Calculated properties

At the DFT-PBEsol level, Ti8NiCd3 [P4/mmm] shows an electronic density of states near the Fermi level (within about 0.4 eV) of 0.839 states/eV per atom, a G_VRH of 47.82 GPa, an E_Hill of 125.3 GPa, an elastic stiffness constant C11 of 205.7 GPa, an elastic stiffness constant C12 of 34.37 GPa and an elastic stiffness constant C13 of 91.21 GPa. At the DFT-r2SCAN level, B2PAs [I-42d] (+1.6% uniaxial deformation along [001]) shows a mean atomic volume of 12.7 Å³/atom. According to WC, Ir3Te2 [R32] (remark: doubtful: it includes the strain energy of another functional's geometry) has an enthalpy of formation of 0.21 eV/atom. According to DFT-HSE06, delafossite CuInO2 (-1% uniaxial deformation along [1-100]) has a calculated min. direct gap of 2.640 eV. According to GW (G0W0@r²SCAN), Hf2ZrSnS8 [P2/m] has a calculated band gap of 1.40 eV. According to vdW-DF, Re3Ge [Pm-3n] has a mean atomic volume of 15.6 Å³/atom. According to r²SCAN+rVV10, WSn3Se8 [P3m1] has an enthalpy of formation of -0.34 eV/atom. According to HSEsol, Hf4Mo [Fmmm] has an electronic density of states near the Fermi level (within about 0.2 eV) of 1.069 states/eV per atom and an E − E(R-3m) of 147.3 meV/atom.